Crystal  Symmetry  System  Theory  Isotropic ¹³C hyperfine coupling a [MHz]  Axial ¹³C hyperfine coupling b (A∥ = a + 2b) [MHz]  Net spin on the atom (in its Voronoi cell) [electrons]
diamond (C)  -  Ti_C defect, charge -1, spin 1/2, about D2d symmetry, nucleus: C with 4 C at 1.52 to 1.54 Å, 5.06 Å from the atom with the most spin, mean of 8 alike  PBEsol on HSE06 geometries  4.57  0.05  0.001
4H-SiC  P63mc  F on C's site next to N on C's site, 4H polytype, charge -1, spin 1/2, on the hexagonal site of C and the quasi-cubic site of C, about C1 symmetry, nucleus: C with 4 Si at 1.88 to 1.93 Å, 1.93 Å from the atom with the most spin  PBEsol on HSE06 geometries  19.5  2.59  0.037